r2SCAN meta-GGA run on RbAlMo2O8 (P-3m1) finished: high-frequency relative permittivity used in polaron modelling = 2.87